## amorphous InGaZnO4, one Ne atom, at one cell's bottleneck, in a ring of 2 Ga, 3 In, 1 Zn and 6 O atoms, centred 1.75 Å from the nearest atom of the undisturbed glass, closest contact Ne to O 2.27 Å, at the transition state
r2SCAN+rVV10 results
remark: a learned potential made the glass; bonds of the glass change; a lower path may be missing
net Bader charge of the neon atom: -0.06 e
max. atomic displ. (host atoms): 1.12 Å
strain energy of the glass network: 1.52 eV
strain energy still stored in the matrix after removal of the gas species: 0.11 eV